First-principles data

crystal; space group; system; functional; remark; result
Cl-terminated Si₀.₅Ge₀.₅(100)-(2×1) with one Cl per dimer atom; -; "etch step (*Si)2SiCl2 + HCl(g) → (*Si)SiCl3 + *SiH (HCl breaking the Si-Si back bond; once the site has reacted with 1 HCl), reactant geometry at Si: r(Si–Cl) = 2.06, 2.07 Å and r(Si–Si) = 2.36, 2.38 Å, scissile bond 2.38 Å, A_cell = 1.22 nm²"; HSE06-D3(BJ)//r2SCAN+rVV10; "includes the strain of a crowded layer; its k-points omit Γ, so the gap may be too wide; one random arrangement of the alloy"; "computed E_gap (thin slab, incl. surface states, before reaction) 1.94 eV; HOMO level of the slab before the etch step (E_vac = 0) -6.59 eV; slab conduction band minimum (CBM) including surface states, relative to vacuum, before reaction -4.65 eV"
TiB2; P6/mmm; interstitial Li; RPBE on r2SCAN geometries; "not checked against measurements; may not be converged with the cell's size"; heat of solution of Li from bulk lithium 6.27 eV
gaseous V(SiH3)3; -; name: tris(silyl)vanadium; PBE0-D3(BJ)//ωB97X-D3(BJ); not checked against measurements; "electron affinity (adiabatic, anion rearranged) 2.63 eV; vertical photodetachment energy of the anion in its rearranged form 3.19 eV"
amorphous In-Ga oxide (In:Ga = 1:2); -; "In atom (bonded to 6 O; 3.28 Å from the defect) at an O vacancy holding two H (charge +2; as one H on metal and a hydroxyl; the missing O was bonded to 3 Ga; nearest metals Ga at 2.0 Å, Ga at 2.1 Å, Ga at 2.3 Å, Ga at 2.8 Å and Ga at 3.1 Å)"; LAK on r2SCAN geometries; "such values missed their lab check, which had only other elements; a learned potential made the glass"; quadrupole coupling constant C_Q of ¹¹⁵In 254 MHz
the aqueous cleavage of the Si-O bond of SiH(CH3)2-OSiH3 (a cluster model of a silylated oxide or low-k film) by F⁻; -; 3 further explicit waters, etchant at 1 mol/L, associative path; ωB97M-V/SMD//B3LYP-D4; this method missed its lab check; "reactant-complex free energy at 25 °C, referenced to the free reactants 39.5 kJ/mol; free energy of the Si–F bond-forming transition state TS1 relative to the isolated reactants at 25 °C 57.1 kJ/mol; G_rel of the intermediate (adduct, 25 °C, separated reactants as reference) 55.1 kJ/mol; Gibbs energy at 25 °C of the second transition state, where the silicon–oxygen bond breaks, referenced to infinitely separated reactants 69.9 kJ/mol; free energy of the product complex with respect to the isolated reactants at 25 °C 58.4 kJ/mol"
Ge; -; Tc on a lattice site, ground-state configuration in each charge state; DFT-r2SCAN; -; "relaxation volume of the defect with charge 0 -0.1 Å3; minimum dE_f/dε over defect orientations for biaxial tensile strain in the (001) plane, charge state 0 -4 meV/%; maximum dE_f/dε over defect orientations for biaxial tensile strain in the (001) plane, charge state 0 10 meV/%; dE_f/dε for uniaxial stress ∥ [110] (ε > 0 in tension, q = 0, min. over orientations) -2 meV/%; dE_f/dε for uniaxial stress ∥ [110] (ε > 0 in tension, q = 0, max. over orientations) 5 meV/%"
NH2 adsorbed on Mo(110) precovered with 1.7 acac per nm²; -; 1.75 nm² cell, acac: acetylacetonate; RPBE//rev-vdW-DF2; "the same calculation in rev-vdW-DF2 missed its lab check on clean surfaces; the search may have missed a lower arrangement of the layer"; E_form using NH₃ gas and H₂ gas as references -0.62 eV
HfS₂; P3̄m1, no. 164; (101̄0) cleavage, 1T, non-planar (stepped) cut, cell 3.63 Å by 11.75 Å; rev-vdW-DF2 on rescaled r2SCAN+rVV10 geometries; "not checked against measurements; may depend on the slab's thickness"; relaxed work of separation (both faces together, for the lowest structure found in r2SCAN+rVV10) 1.464 J/m²
the reaction HfCp2N* → HfCpN* + (Cp)* on Hf/N-terminated HfN(100); -; -; harmonic transition-state theory on RPBE//rev-vdW-DF2; -; log10 of the reverse reaction rate per site in s⁻¹ at unit coverages and 300 °C 8.0
a-In–Ga–Zn–O with cation ratio In:Ga:Zn = 1:3:6; -; 42 Zn atoms, non-defective cell, melt-quench realization 5; DFT-r2SCAN; "not checked against measurements; a learned potential made the glass"; "Zn 1s XPS binding energy shift from the all-Zn average (initial-state approximation, mean of the 32 sites coordinated to 4 O) 0.02 eV; Zn 1s XPS binding energy shift from the all-Zn average (initial-state approximation, mean of the 9 sites coordinated to 5 O) -0.09 eV"
C-site O near the boundary between SiO₂ and polar-face 4H-SiC; -; 4H-SiC(0001̄)/a-SiO₂, C face, interface 2, 0.1 Å into a-SiO₂, site coordinated by 4 Si; DFT-HSE06; "one site in one model; shallow levels aren't counted"; "equilibrium charge state for E_F = E_VBM of 4H-SiC 2 e; thermodynamically stable charge state with the Fermi level at the 4H-SiC CBM 0.00 e"
diamond cubic Si; Fd-3m; Pt on Si's site next to interstitial F, net spin 0 μB at charge +1 and 1 μB at charge 0, in a metastable form at charge +1; r2SCAN + one-dimensional multiphonon theory with HSE06 coupling; "from an extrapolated curve; other routes probably dominate; such values missed their lab check badly, and real capture can be far faster"; "σ_n (direct multiphonon, 300 K, q = +1) 2.5e-17 cm²; hole capture cross-section σ_p at 300 K via direct multiphonon emission, defect charge q = 0 before capture 6e-18 cm²"
an extra Ru atom in amorphous WO3; -; charge +3, mean over cells; HSE06 on r2SCAN geometries; "not checked against measurements; a learned potential made the glass; a lower path may be missing; the glass settles at the lowest site, which raises the barrier"; barrier for 10 Å migration out of its deepest site 2.52 eV
amorphous Al₂O₃/amorphous InGaZnO₄ heterostructure; -; "Zn atom (bonded to 4 O at 1.94 to 2.05 Å; 2.9 Å from the defect's centre; 0.3 Å into the amorphous InGaZnO4 from the interface) at C on O's site with added H (charge +7; 2.8 Å into the amorphous InGaZnO4 from the interface) in a stack"; DFT-HSE06; "one small model of the interface; includes a wider rearrangement of the stack; an unsure alignment; atoms move off their sites"; IAO atomic charge of zinc in the electronic ground state 1.58 e
elementary reaction SiH₃CH₃* → SiH₂CH₃* + H* on the Si-terminated (111) surface of C54-phase TiSi₂ at a preadsorbed Br coverage of 8.8 nm⁻²; -; simulation cell of 1.36 nm² in the surface plane; RPBE//rev-vdW-DF2; "the layer has a lower arrangement that the search missed; the surface itself rearranges; the search may have missed a lower arrangement of the layer; may include a further rebuilding of the surface; the layer is metastable"; transition-state energy referenced to the vapour-phase reactant 1.82 eV
pristine (101) facet of anatase TiO₂; -; N atom (bonded to 2 H and N, and to Ti of the surface) of intact adsorbed N2H4, areal coverage of 0.86 per square nanometer; HSE06 ΔSCF on r2SCAN+rVV10 geometries; not checked against measurements; ΔBE(N 1s) vs. N bonded to 2 H and N in N₂H₄(g) 0.29 eV